Computed values

Q: What does HSE06 give for an O vacancy near the interface of amorphous Al2O3 on amorphous InGaZn4O7 (3.8 Å into the amorphous InGaZn4O7 from interface 2, at a site bonded to 1 Ga + 1 In + 1 Zn) (remark: one site in one model; this method missed its lab check)?
A: The A_iso(115In) of the atom with the highest spin population, q = +1 is 6247.5 MHz.

Q: What does HSE06 give for tetragonal trinickel phosphide (r2SCAN lattice parameters and atomic positions)?
A: The a-axis ρ₀λ figure of merit in the constant-mean-free-path approximation is 22.1 ×10⁻¹⁶ Ω m², the ρλ along the c axis at constant λ is 10.7 ×10⁻¹⁶ Ω m² and the resistivity-mean free path product ρλ in the constant-λ approximation (from the orientationally averaged conductivity) is 16.3 ×10⁻¹⁶ Ω m².